hafnium tantalum nitride (HfTa2N) (space group No. 129), helium interstitial
functional: DFT (r2SCAN)
change in total magnetization of the cell upon insertion of one He atom: 0.00 Bohr magnetons

Hf3Al3C5 (space group P63/mmc), interstitial He
functional: DFT (r2SCAN)
change in total magnetization of the cell upon insertion of one He atom: 0.00 Bohr magnetons